Relaxed structures from a DFT study of As on O's site in ZrO2 (P21/c)

They can include metastable forms and reference structures, such as a clean host or a free molecule. Learned potentials proposed many of the starting structures, and made any amorphous part.

A periodic cell (AsO95Zr48, charge +2, net moment 1 μB), relaxed in HSE06:
144
Lattice="-4.2917 -10.4497 -5.2508 4.2917 -10.4497 5.2508 -11.1685 5.2249 5.2802" pbc="T T T"
Zr -3.351 -10.204 -3.608
O -4.941 -9.069 -2.717
O -4.506 -11.766 -2.496
O -4.485 -6.538 -2.479
O -7.759 -9.535 -1.803
O -2.601 -9.531 -1.811
O -2.55 -4.271 -1.849
O -2.657 -14.871 -1.736
Zr -6.064 -10.637 -1.476
Zr -6.062 -5.44 -1.508
Zr -3.81 -13.29 -1.063
Zr -8.969 -8.051 -1.082
Zr -3.817 -8.015 -1.073
O -2.063 -17.48 -0.814
O -7.233 -12.172 -0.791
O -2.094 -12.187 -0.809
O -7.245 -6.949 -0.793
O -2.093 -6.891 -0.795
O -12.298 -6.908 -0.741
O -0.138 -19.943 -0.108
O -5.39 -14.409 -0.071
O -0.231 -14.449 -0.109
O -10.559 -9.166 -0.088
O -5.368 -9.167 -0.1
O -0.242 -9.185 -0.128
O -5.357 -3.955 -0.139
O -10.526 -3.947 -0.095
O -0.308 -3.975 0.034
O -4.911 -11.708 0.138
O -4.927 -6.498 0.135
O -10.028 -6.473 0.159
O -3.058 -13.932 0.83
O -8.222 -8.725 0.812
O -3.052 -8.708 0.807
O -13.376 -3.489 0.849
O -8.187 -3.501 0.801
O -3.11 -3.515 0.819
Zr -1.374 -18.066 1.133
Zr -6.479 -12.833 1.107
Zr -1.338 -12.847 1.11
Zr -6.504 -7.633 1.109
Zr -1.355 -7.605 1.093
Zr -11.667 -2.418 1.12
Zr -6.451 -2.416 1.091
Zr -11.556 -7.602 1.151
Zr -1.491 -2.44 1.287
Zr -4.251 -15.456 1.53
Zr 0.904 -15.475 1.536
Zr -9.405 -10.242 1.545
Zr -4.237 -10.225 1.547
Zr 0.847 -10.221 1.487
Zr -9.368 -4.986 1.547
Zr -4.252 0.214 1.546
Zr 0.869 -5.105 1.641
Zr -4.27 -5.044 1.55
O -2.516 -16.57 1.822
O -7.683 -11.338 1.827
O -2.504 -11.318 1.829
O -12.838 -6.113 1.847
O -7.666 -6.107 1.841
O -7.635 -0.901 1.782
O -2.531 -6.117 1.868
O -2.561 -0.876 1.896
O -5.814 -14.332 2.525
O -0.625 -14.321 2.52
O -10.985 -9.107 2.536
O -5.807 -9.112 2.499
O -0.68 -9.094 2.51
O -10.963 -3.89 2.529
O -5.811 -3.907 2.511
O -5.763 1.301 2.539
O -0.676 -3.889 2.605
O -10.497 -1.357 2.746
O -5.331 -1.374 2.744
O -5.363 -16.993 2.754
O -10.51 -11.786 2.78
O -5.346 -11.796 2.751
O -0.178 -11.792 2.753
O -10.506 -6.578 2.76
O -5.35 -6.588 2.754
O -0.21 -6.574 2.759
O -8.631 -14.756 3.426
O -3.484 -14.798 3.426
O -8.648 -9.573 3.425
O 1.633 -9.563 3.381
O -3.484 -4.333 3.439
O -8.596 0.755 3.431
O -3.494 -9.569 3.485
O -8.642 -4.35 3.452
Zr -6.937 -10.687 3.717
Zr -1.76 -10.673 3.734
Zr -6.924 -5.454 3.731
Zr -12.031 -0.195 3.722
Zr -6.891 -0.247 3.728
Zr -6.863 -15.816 3.755
Zr -12.069 -10.699 3.782
Zr -12.055 -5.459 3.757
Zr -1.799 -5.458 3.782
Zr 0.509 -13.276 4.147
Zr -9.832 -13.313 4.19
Zr -4.647 -13.278 4.151
Zr -9.841 -8.09 4.165
Zr -4.702 -8.053 4.155
Zr 0.454 -8.058 4.172
Zr -9.818 -2.843 4.181
Zr -4.664 -2.829 4.159
O -2.931 -12.192 4.441
O -8.126 -6.976 4.435
O -8.14 -12.182 4.479
O -2.985 -6.953 4.522
O -8.097 -1.758 4.453
O 2.372 -12.169 4.57
O -6.228 -9.225 5.084
O -6.252 -3.939 5.138
O -1.1 -9.191 5.152
As -10.297 2.648 5.171
O -10.955 -11.79 5.428
O -5.802 -11.778 5.354
O -0.591 -11.725 5.364
O -10.954 -6.506 5.381
O -5.801 -6.494 5.353
O -0.593 -6.488 5.371
O -10.933 -1.261 5.396
O -5.781 -1.268 5.388
O -9.074 -8.768 6.037
O 1.244 -8.753 6.04
O -3.899 -3.49 6.045
O -9.083 -3.5 6.075
O -4.041 -8.649 6.224
Zr -7.4 -7.641 6.311
O -9.156 1.811 6.277
Zr -2.162 -7.655 6.386
Zr -7.367 -2.368 6.357
Zr -5.132 -10.389 6.74
Zr -5.166 -4.916 6.751
O -8.528 -11.334 7.123
O -8.637 -6.163 7.064
O -8.544 -0.863 7.1
O -3.542 -6.163 7.165
O -6.57 -9.086 7.651
O -6.71 -3.826 7.775
O -6.264 -6.438 7.884
Zr -4.654 -7.774 8.165
Zr -7.879 -5.41 8.869

A periodic cell (AsO95Zr48, charge +3), relaxed in HSE06:
144
Lattice="-4.2917 -10.4497 -5.2508 4.2917 -10.4497 5.2508 -11.1685 5.2249 5.2802" pbc="T T T"
Zr -3.34 -10.207 -3.733
O -4.926 -9.103 -2.777
O -4.509 -11.796 -2.513
O -4.488 -6.56 -2.509
O -7.788 -9.534 -1.907
O -2.611 -9.547 -1.853
O -2.611 -4.198 -1.852
O -2.608 -14.776 -1.842
Zr -6.06 -10.632 -1.537
Zr -6.115 -5.526 -1.536
Zr -3.795 -13.288 -1.07
Zr -8.992 -8.075 -1.074
Zr -3.809 -8.054 -1.098
O -2.131 -17.376 -0.755
O -2.106 -12.156 -0.764
O -7.25 -12.115 -0.81
O -7.292 -6.953 -0.752
O -12.419 -6.939 -0.763
O -2.118 -6.913 -0.778
O -5.368 -14.421 -0.119
O -0.215 -14.387 -0.111
O -10.55 -9.186 -0.078
O -5.374 -9.19 -0.138
O -0.225 -9.182 -0.106
O -10.574 -3.962 -0.104
O -5.414 -4.04 -0.122
O -0.255 -3.938 -0.105
O -4.907 -11.719 0.122
O -4.932 -6.524 0.123
O -10.091 -6.515 0.155
O -8.241 -3.59 0.745
O -3.008 -3.376 0.664
O -3.035 -13.989 0.79
O -8.182 -8.785 0.769
O -3.032 -8.741 0.784
O -13.318 -3.491 0.828
Zr -1.241 -18.028 1.091
Zr -6.467 -12.81 1.099
Zr -1.355 -12.842 1.105
Zr -11.646 -7.628 1.139
Zr -6.499 -7.622 1.115
Zr -1.343 -7.616 1.092
Zr -1.228 -2.485 1.196
Zr -11.621 -2.377 1.152
Zr -6.632 -2.441 1.156
Zr -4.256 -15.466 1.541
Zr 0.933 -15.417 1.53
Zr 0.915 -10.257 1.529
Zr -4.232 -10.228 1.528
Zr -4.244 -5.009 1.519
Zr 0.945 -5.031 1.524
Zr -9.392 -10.227 1.555
Zr -9.426 -5.032 1.554
Zr -4.451 0.12 1.617
O -2.58 -16.693 1.85
O -2.527 -6.085 1.818
O -2.548 -0.906 1.751
O -7.705 -11.378 1.873
O -2.516 -11.342 1.866
O -7.72 -6.176 1.892
O -12.863 -6.144 1.87
O -7.734 -0.922 1.893
O -0.709 -14.359 2.51
O -5.814 -14.327 2.502
O -10.966 -9.115 2.541
O -5.789 -9.095 2.509
O -0.583 -9.104 2.533
O -10.965 -3.892 2.544
O -5.795 -3.879 2.494
O -0.634 -3.887 2.523
O -5.893 1.339 2.554
O -5.357 -11.778 2.745
O -5.334 -6.534 2.736
O -5.36 -17.031 2.768
O -10.514 -11.787 2.782
O -0.196 -11.805 2.83
O -10.532 -6.569 2.794
O -0.229 -6.547 2.755
O -10.528 -1.344 2.79
O -5.405 -1.328 2.81
O -8.632 -14.779 3.413
O -3.484 -14.8 3.391
O -8.598 -9.502 3.412
O -3.462 -9.53 3.422
O 1.781 -9.481 3.426
O -8.602 -4.275 3.394
O -3.445 -4.265 3.351
O -8.654 0.879 3.444
Zr -6.9 -10.648 3.734
Zr -6.925 -5.436 3.732
Zr -1.803 -5.43 3.738
Zr -6.924 -15.902 3.755
Zr -12.068 -10.661 3.762
Zr -1.825 -10.692 3.778
Zr -12.081 -5.444 3.766
Zr -12.091 -0.209 3.755
Zr -6.972 -0.221 3.8
Zr 0.255 -13.382 4.143
Zr -4.717 -13.307 4.136
Zr 0.41 -7.949 4.136
Zr -9.73 -13.223 4.163
Zr -9.819 -8.057 4.183
Zr -4.677 -8.043 4.155
Zr -9.842 -2.854 4.18
Zr -4.666 -2.816 4.151
Zr -9.803 2.367 4.169
O -3.05 -12.176 4.457
O -8.097 -12.111 4.52
O -2.969 -6.916 4.471
O -8.157 -1.71 4.527
O -8.17 -6.843 4.575
As 1.602 -10.566 4.996
O -11.277 -14.365 5.116
O -6.242 -9.16 5.141
O -6.204 -3.943 5.11
O -1.082 -9.169 5.189
O -11.009 3.901 5.317
O -10.925 -11.691 5.402
O -5.779 -11.715 5.397
O -10.942 -6.488 5.449
O -5.78 -6.489 5.352
O -0.616 -6.533 5.379
O -10.944 -1.273 5.412
O -5.798 -1.273 5.406
O -0.854 -11.845 5.451
O 1.454 -8.981 5.925
O -9.028 -8.755 6.036
O -3.852 -3.51 5.991
O -3.915 -8.737 6.053
O -9.018 -3.612 6.069
O -9.067 1.694 6.059
Zr -7.338 -7.623 6.366
Zr -2.215 -7.629 6.375
Zr -7.343 -2.384 6.357
Zr -5.008 -4.999 6.701
Zr -5.123 -10.227 6.79
O -8.565 -11.335 7.146
O -3.35 -6.098 7.078
O -8.563 -0.938 7.138
O -8.573 -6.263 7.375
O -6.587 -3.867 7.698
O -6.68 -9.105 7.786
O -6.071 -6.588 7.943
Zr -7.416 -5.336 8.858

A periodic cell (AsO95Zr48, net moment 1 μB), relaxed in HSE06:
144
Lattice="-4.2917 -10.4497 -5.2508 4.2917 -10.4497 5.2508 -11.1685 5.2249 5.2802" pbc="T T T"
Zr -3.364 -10.216 -3.738
O -4.95 -9.142 -2.769
O -4.483 -11.818 -2.513
O -4.502 -6.591 -2.494
O -7.762 -9.566 -1.851
O -2.611 -4.265 -1.854
O -2.599 -14.761 -1.847
O -2.611 -9.546 -1.849
Zr -6.06 -10.687 -1.505
Zr -6.108 -5.497 -1.521
Zr -3.799 -13.297 -1.078
Zr -8.971 -8.097 -1.106
Zr -3.816 -8.065 -1.095
O -2.107 -12.149 -0.775
O -7.272 -6.972 -0.774
O -12.418 -6.942 -0.762
O -2.117 -6.922 -0.767
O -2.11 -17.317 -0.732
O -7.278 -12.123 -0.712
O -0.141 -19.565 -0.146
O -5.376 -14.401 -0.116
O -0.221 -14.384 -0.123
O -10.538 -9.184 -0.104
O -5.37 -9.185 -0.117
O -0.213 -9.168 -0.123
O -10.578 -3.968 -0.105
O -5.455 -4.027 -0.088
O -0.25 -3.939 -0.117
O -4.918 -11.721 0.126
O -10.086 -6.515 0.141
O -4.926 -6.526 0.136
O -3.021 -3.578 0.736
O -3.048 -13.97 0.795
O -8.191 -8.771 0.786
O -3.027 -8.755 0.786
O -8.259 -3.552 0.771
O -13.324 -3.501 0.824
Zr -1.34 -18.052 1.11
Zr -6.482 -12.825 1.12
Zr -1.341 -12.834 1.108
Zr -11.649 -7.623 1.124
Zr -6.497 -7.629 1.114
Zr -1.329 -7.633 1.117
Zr -11.631 -2.381 1.144
Zr -1.281 -2.455 1.169
Zr -6.596 -2.422 1.166
Zr -4.254 -15.461 1.533
Zr 0.91 -15.442 1.516
Zr -4.238 -10.228 1.532
Zr 0.956 -10.193 1.526
Zr -9.419 -5.027 1.534
Zr -4.24 -5.028 1.545
Zr 0.924 -5.03 1.533
Zr -4.241 0.175 1.508
Zr -9.398 -10.227 1.553
O -2.566 -11.361 1.846
O -2.542 -16.57 1.856
O -7.715 -11.372 1.891
O -7.702 -6.152 1.853
O -2.538 -6.159 1.868
O -12.849 -6.134 1.867
O -7.752 -0.924 1.889
O -2.603 -1.079 1.991
O -0.703 -14.393 2.49
O -5.823 -14.341 2.511
O -0.616 -9.157 2.511
O -10.96 -9.097 2.525
O -5.812 -9.109 2.515
O -10.962 -3.884 2.532
O -5.797 -3.897 2.512
O -0.646 -3.92 2.525
O -5.827 1.324 2.51
O -5.349 -17.039 2.765
O -0.282 -11.865 2.752
O -10.511 -11.764 2.788
O -5.375 -11.788 2.753
O -10.521 -6.562 2.779
O -5.359 -6.57 2.759
O -0.2 -6.591 2.765
O -10.531 -1.331 2.78
O -5.395 -1.347 2.804
O 1.887 -9.221 3.177
O -8.632 -14.787 3.435
O -3.507 -14.802 3.426
O -8.618 -9.521 3.429
O -3.48 -9.544 3.419
O -8.6 -4.291 3.369
O -3.453 -4.307 3.406
O -8.636 0.911 3.427
Zr -6.921 -15.912 3.746
Zr -6.909 -10.649 3.741
Zr -1.764 -5.47 3.75
Zr -6.918 -5.438 3.729
Zr -6.925 -0.216 3.75
Zr -12.065 -10.664 3.771
Zr -1.808 -10.71 3.759
Zr -12.075 -5.446 3.765
Zr -12.092 -0.222 3.762
Zr -4.713 -13.302 4.149
Zr -9.822 -2.845 4.148
Zr -4.662 -2.824 4.15
Zr 0.315 -13.432 4.167
Zr -9.759 -13.222 4.17
Zr -4.672 -8.057 4.166
Zr 0.526 -8.081 4.158
Zr -9.827 -8.047 4.18
Zr -9.822 2.382 4.17
O -3.064 -12.177 4.456
O -8.104 -12.126 4.513
O -8.139 -6.896 4.508
O -2.979 -6.933 4.483
O -8.143 -1.68 4.494
As 1.585 -11.239 4.756
O -6.242 -9.165 5.146
O -1.093 -9.188 5.124
O -6.206 -3.95 5.108
O -10.917 -11.69 5.406
O -5.796 -11.711 5.399
O -10.934 -6.482 5.414
O -5.783 -6.49 5.37
O -0.645 -6.489 5.383
O -10.944 -1.27 5.412
O -5.801 -1.272 5.412
O -10.954 3.937 5.354
O -0.896 -11.788 5.46
O -8.99 -3.595 5.93
O -3.87 -3.519 6.033
O -9.05 -8.744 6.052
O -3.906 -8.746 6.051
O 1.214 -8.64 6.106
O -9.066 1.692 6.057
Zr -7.359 -2.375 6.348
Zr -7.349 -7.606 6.368
Zr -2.172 -7.644 6.358
Zr -5.026 -5.007 6.731
Zr -5.12 -10.214 6.798
O -8.566 -11.35 7.139
O -3.36 -6.127 7.091
O -8.562 -0.929 7.133
O -8.524 -6.152 7.188
O -6.567 -3.823 7.696
O -6.685 -9.096 7.784
O -6.121 -6.572 7.973
Zr -7.498 -5.282 8.89

A periodic cell (AsO95Zr48, charge +1), relaxed in HSE06:
144
Lattice="-4.2917 -10.4497 -5.2508 4.2917 -10.4497 5.2508 -11.1685 5.2249 5.2802" pbc="T T T"
Zr -3.379 -10.229 -3.716
O -4.948 -9.095 -2.758
O -4.498 -11.785 -2.506
O -4.499 -6.56 -2.501
O -2.637 -14.798 -1.809
O -2.64 -9.567 -1.821
O -7.757 -9.534 -1.843
O -2.623 -4.354 -1.813
Zr -6.05 -10.658 -1.526
Zr -6.063 -5.447 -1.52
Zr -3.838 -13.284 -1.104
Zr -8.964 -8.055 -1.078
Zr -3.829 -8.054 -1.097
O -2.087 -17.437 -0.832
O -2.134 -12.199 -0.81
O -7.23 -12.137 -0.758
O -12.42 -6.941 -0.763
O -7.271 -6.918 -0.761
O -2.121 -6.941 -0.798
O -0.227 -19.638 -0.134
O -5.393 -14.42 -0.109
O -0.218 -14.425 -0.108
O -10.533 -9.16 -0.089
O -5.387 -9.18 -0.124
O -0.306 -9.17 -0.113
O -10.547 -3.965 -0.098
O -5.372 -3.96 -0.125
O -0.224 -3.94 -0.125
O -4.91 -11.721 0.133
O -4.93 -6.491 0.12
O -10.087 -6.494 0.15
O -3.079 -13.973 0.797
O -8.195 -8.744 0.806
O -3.08 -8.702 0.815
O -8.181 -3.556 0.771
O -13.364 -3.507 0.82
O -3.048 -3.478 0.776
Zr -1.341 -18.062 1.1
Zr -1.401 -12.872 1.11
Zr -6.479 -12.845 1.123
Zr -11.634 -7.617 1.13
Zr -6.492 -7.605 1.122
Zr -1.378 -7.556 1.1
Zr -11.638 -2.415 1.137
Zr -6.476 -2.421 1.102
Zr -1.329 -2.39 1.088
Zr -4.263 -15.475 1.537
Zr 0.922 -15.462 1.545
Zr -4.251 -10.224 1.524
Zr 0.568 -10.188 1.518
Zr -4.237 -4.996 1.512
Zr 0.905 -4.996 1.535
Zr -4.242 0.214 1.533
Zr -9.391 -10.221 1.552
Zr -9.397 -5.004 1.558
O -2.541 -16.588 1.831
O -2.521 -11.322 1.829
O -2.525 -6.077 1.828
O -2.526 -0.896 1.817
O -7.691 -11.351 1.868
O -7.707 -6.156 1.913
O -12.835 -6.118 1.86
O -7.653 -0.937 1.869
O -5.818 -14.347 2.528
O -0.651 -14.32 2.509
O -10.961 -9.113 2.548
O -5.815 -9.104 2.511
O -10.974 -3.913 2.544
O -5.794 -3.888 2.497
O -0.663 -3.862 2.5
O -5.806 1.336 2.528
O -0.784 -9.013 2.572
O -5.322 -6.559 2.731
O -0.188 -6.539 2.75
O -5.372 -17.022 2.765
O -10.512 -11.812 2.776
O -5.356 -11.807 2.76
O -0.23 -11.763 2.753
O -10.504 -6.589 2.807
O -10.496 -1.382 2.782
O -5.328 -1.345 2.761
O 1.638 -9.669 3.329
O -8.682 -14.807 3.422
O -3.472 -14.779 3.404
O -3.507 -9.596 3.44
O -3.465 -4.321 3.414
O -8.589 -4.232 3.376
O -8.629 -9.544 3.473
O -8.597 0.877 3.454
Zr -6.944 -15.903 3.738
Zr -6.915 -10.701 3.731
Zr -12.108 -5.466 3.743
Zr -6.858 -5.356 3.719
Zr -1.757 -5.443 3.74
Zr -12.088 -10.678 3.753
Zr -1.818 -10.679 3.78
Zr -12.071 -0.234 3.76
Zr -6.88 -0.221 3.766
Zr 0.486 -13.28 4.142
Zr 0.483 -8.076 4.147
Zr -4.646 -8.043 4.132
Zr -9.815 -13.277 4.17
Zr -4.687 -13.315 4.165
Zr -9.883 -8.106 4.193
Zr -9.821 -2.816 4.203
Zr -4.617 -2.806 4.157
Zr -9.808 2.364 4.194
O 2.222 -12.176 4.357
O -2.922 -6.973 4.444
O -8.11 -12.184 4.48
O -2.981 -12.18 4.479
O -8.102 -1.717 4.485
O -8.124 -6.995 4.557
O -6.203 -9.226 5.137
O -6.122 -3.867 5.114
O -1.083 -9.203 5.16
O -10.943 -11.729 5.408
O -5.779 -11.75 5.4
O -0.637 -11.738 5.381
O -5.655 -6.567 5.351
O -11.053 -6.513 5.413
O -0.616 -6.522 5.382
O -10.971 -1.235 5.392
O -5.774 -1.227 5.398
O -10.942 3.973 5.407
As -8.323 -5.579 5.86
O 1.266 -8.765 6
O -3.901 -8.763 6.06
O -9.049 -8.697 6.144
O -3.871 -3.525 6.073
O -9.072 1.74 6.085
O -9.216 -3.279 6.201
Zr -7.158 -7.839 6.368
Zr -2.204 -7.632 6.369
Zr -7.381 -2.353 6.378
Zr -5.124 -5.011 6.75
Zr -5.032 -10.306 6.807
O -8.532 -11.348 7.11
O -3.416 -6.141 7.098
O -8.502 -0.803 7.092
O -6.609 -9.207 7.805
O -6.727 -3.915 7.751
O -6.321 -6.638 8.024
Zr -7.75 -5.401 9.056

A periodic cell (AsO95Zr48, charge -1), relaxed in HSE06:
144
Lattice="-4.2917 -10.4497 -5.2508 4.2917 -10.4497 5.2508 -11.1685 5.2249 5.2802" pbc="T T T"
Zr -3.395 -10.226 -3.727
O -4.963 -9.096 -2.749
O -4.505 -11.785 -2.505
O -4.497 -6.559 -2.508
O -2.638 -14.783 -1.815
O -7.785 -9.567 -1.807
O -2.649 -9.57 -1.821
O -2.617 -4.32 -1.847
Zr -6.069 -10.674 -1.517
Zr -6.062 -5.452 -1.518
Zr -3.835 -13.279 -1.103
Zr -8.973 -8.056 -1.071
Zr -3.836 -8.058 -1.1
O -2.089 -17.402 -0.82
O -7.246 -12.181 -0.787
O -2.131 -12.184 -0.816
O -12.379 -6.974 -0.772
O -7.253 -6.957 -0.789
O -2.135 -6.93 -0.812
O -0.241 -19.612 -0.111
O -5.389 -14.415 -0.116
O -0.208 -14.402 -0.112
O -10.534 -9.188 -0.088
O -5.394 -9.188 -0.126
O -0.328 -9.162 -0.13
O -10.532 -3.976 -0.097
O -5.383 -3.956 -0.119
O -0.233 -3.919 -0.137
O -4.927 -11.726 0.125
O -4.937 -6.489 0.12
O -10.069 -6.499 0.151
O -3.069 -13.956 0.802
O -8.224 -8.711 0.847
O -3.086 -8.698 0.81
O -13.365 -3.502 0.834
O -8.21 -3.492 0.825
O -3.057 -3.486 0.778
Zr -1.339 -18.061 1.096
Zr -6.509 -12.873 1.103
Zr -1.358 -12.851 1.083
Zr -11.63 -7.611 1.131
Zr -6.511 -7.599 1.137
Zr -1.376 -7.555 1.092
Zr -11.635 -2.414 1.132
Zr -6.469 -2.423 1.118
Zr -1.334 -2.379 1.079
Zr -4.252 -15.462 1.54
Zr 0.914 -15.443 1.517
Zr -4.251 -10.234 1.514
Zr 0.652 -10.144 1.505
Zr -4.273 -4.998 1.535
Zr 0.904 -4.983 1.525
Zr -4.252 0.224 1.538
Zr -9.416 -10.253 1.554
Zr -9.395 -5.003 1.557
O -2.527 -16.556 1.829
O -7.677 -11.349 1.816
O -2.52 -11.327 1.815
O -12.833 -6.11 1.849
O -2.54 -6.082 1.825
O -7.658 -6.047 1.815
O -2.527 -0.876 1.813
O -7.64 -0.917 1.857
O -5.811 -14.348 2.521
O -0.652 -14.311 2.506
O -10.948 -9.073 2.544
O -5.809 -9.117 2.489
O -10.986 -3.893 2.535
O -5.811 -3.885 2.521
O -0.667 -3.858 2.495
O -5.816 1.338 2.534
O -0.788 -9.006 2.564
O -0.22 -11.754 2.739
O -5.331 -6.565 2.732
O -0.194 -6.524 2.744
O -5.356 -17.028 2.764
O -10.523 -11.75 2.779
O -5.354 -11.819 2.751
O -10.489 -6.56 2.78
O -10.504 -1.367 2.772
O -5.333 -1.348 2.77
O -3.482 -14.794 3.439
O -3.5 -9.606 3.427
O 1.579 -9.602 3.443
O -3.475 -4.334 3.421
O -8.65 -14.82 3.459
O -8.691 -9.695 3.472
O -8.669 -4.347 3.487
O -8.611 0.853 3.462
Zr -6.943 -15.9 3.731
Zr -6.916 -10.714 3.709
Zr -12.095 -5.458 3.738
Zr -1.768 -5.441 3.732
Zr -12.079 -0.215 3.74
Zr -1.797 -10.673 3.758
Zr -12.068 -10.644 3.757
Zr -6.971 -5.491 3.817
Zr -6.891 -0.236 3.768
Zr 0.483 -13.268 4.145
Zr -4.648 -8.051 4.113
Zr -9.817 -13.26 4.184
Zr -4.682 -13.3 4.173
Zr -9.76 -8.064 4.154
Zr 0.463 -8.045 4.162
O -7.886 -7.294 4.155
Zr -4.673 -2.854 4.174
Zr -9.846 -2.809 4.2
Zr -9.808 2.378 4.181
O 2.203 -12.163 4.392
O -2.908 -6.991 4.428
O -8.066 -12.221 4.46
O -2.962 -12.187 4.467
O -8.095 -1.764 4.455
O -6.149 -9.291 5.098
O -6.187 -3.931 5.137
O -1.09 -9.199 5.164
O -5.619 -6.596 5.345
O -5.763 -11.771 5.402
O -10.934 -11.711 5.404
O -0.631 -11.73 5.383
O -11.015 -6.481 5.382
O -0.629 -6.495 5.389
O -5.809 -1.275 5.408
O -11.007 -1.193 5.37
O -10.937 3.972 5.41
O -3.896 -8.759 6.064
O -9.017 -8.743 6.056
O 1.228 -8.705 6.064
O -3.909 -3.536 6.075
O -9.074 1.751 6.097
O -9.358 -3.144 6.19
Zr -7.166 -7.86 6.282
Zr -2.215 -7.62 6.373
As -8.185 -5.61 6.385
Zr -7.426 -2.393 6.395
Zr -5.033 -10.302 6.796
Zr -5.198 -5.045 6.804
O -8.538 -11.343 7.091
O -3.405 -6.127 7.088
O -8.497 -0.786 7.079
O -6.618 -9.197 7.778
O -6.601 -3.75 7.867
O -6.176 -6.639 8.063
Zr -7.796 -5.388 9.007
